DFT results

Compound	Symmetry	System	Method	Remark	Result	experiment
HfZrNb2V4Ge4	I4mm, #107	-	DFT (PBEsol)	-	formation energy -0.61 eV per atom	-
Y3LiCu2	P4/mmm	-	r2SCAN meta-GGA	-	intrinsic resistivity at 300 K 32.7 micro-ohm cm	-
SiGe4C	P3m1	at 3 GPa	DFT (PBEsol)	-	average DOS within approximately ±0.2 eV of the Fermi level 0.111 states/eV per atom	-
TiNb3C3	R3m	-	r2SCAN meta-GGA	-	calculated energy gap 0.00 eV	-
In4AsPSb2	Cm, #8	+3.6% [010]/[100] shear strain	DFT (PBEsol)	doubtful: differences from other cells or methods may come from unequal k-meshes, smearings or other settings	frequency of the lowest Γ-point optical mode (negative values denote imaginary frequencies) 32.67 1/cm	-
Mg3Cd2ZnS6	P3m1	-	PET-OMat-S+D3(BJ) (machine-learned potential)	-	shear modulus (VRH average) 18.12 GPa; polycrystalline Young's modulus (Hill) 49.46 GPa; c11 85.16 GPa; c12 50.96 GPa; c13 44.96 GPa; c33 96.21 GPa	-
NbW3CN3	Amm2	-	HSE06 hybrid DFT	-	calculated energy gap 0.00 eV	-
Tl2MnCl5Br	I4mm, #107	-	r2SCAN+rVV10	-	net spin moment 0.33 Bohr magnetons per atom	-
Ag2NaInI4	P2/m, #10	-	r2SCAN meta-GGA	-	density ρ 5.391 g/cm^3; mean nearest-neighbour distance 3.136 Å; lattice parameter a 7.841 Å; unit-cell parameter b 4.506 Å; lattice parameter c 7.941 Å; cell angle beta (conventional cell) 109.0 °	-
Ba3Sr3O2S4	Cm, #8	-	DFT-LDA	doubtful: it includes the strain energy of another functional's geometry	formation energy -2.41 eV per atom	-
BaTiS3	Cmmm, #65	-	HSE06 hybrid DFT	-	calculated energy gap 0.59 eV	BaTiS3 (hexagonal, P63cm): band gap 0.3 eV (approximate value)
Pt4Sb	I4/m	-	HSE06 hybrid DFT	-	calculated energy gap 0.00 eV	-
Rb4AuHCl2	P2/m, #10	-	r2SCAN+D3(BJ)-ATM	-	static relative permittivity 6.7	-
ZnNi2Cu3	P6/mmm	-	HSE12s	-	shear modulus (VRH average) 51.62 GPa; polycrystalline Young's modulus (Hill) 135.4 GPa; c11 189.5 GPa; c12 98.55 GPa; c13 65.36 GPa; c33 240.2 GPa	-
MgZrAuAg	F-43m, #216	-	r2SCAN meta-GGA	-	average DOS within approximately ±0.2 eV of the Fermi level 0.435 states/eV per atom; mean magnitude of the group velocity on the Fermi surface 5.174 10⁵ m/s; ħω_p (directional average) 4.114 eV; orientationally averaged ρλ figure of merit 16.61 10⁻¹⁶ Ω m²	-
Rb2AsOF5	I4mm, #107	under biaxial strain of +1% in the (110) plane	HSE06 hybrid DFT	-	calculated lowest direct bandgap 5.472 eV	-
HfSSe	P-3m1	-	SCAN	doubtful: it includes the strain energy of another functional's geometry	formation energy -1.65 eV per atom	-
AuAl	P213, #198	-	DFT-LDA	-	average DOS within approximately ±0.2 eV of the Fermi level 0.185 states/eV per atom	-
NbMn4Mg	F-43m, #216	-	r2SCAN meta-GGA	-	net spin moment 2.12 Bohr magnetons per atom	-
AgCuSn	I4mm, #107	-	HSE06 hybrid DFT	-	frequency of the lowest Γ-point optical mode (negative values denote imaginary frequencies) 85.64 1/cm	-
Rb2LiAlF6	P-3m1	-3% biaxial strain in the (11-20) plane, other dimensions held	MS2	-	calculated lowest direct bandgap 7.920 eV	-
ScSbO4	P21/c, #14	-	PET-OMAD-S (machine-learned potential)	-	volume 11.9 Å^3/atom	-
CdAu2Al	Cm, #8	-	PET-OMAD-S (machine-learned potential)	-	bulk modulus 108 GPa	-
Ca2PdRh	Fm-3m, #225	-	OFR2	-	formation energy -0.39 eV per atom	-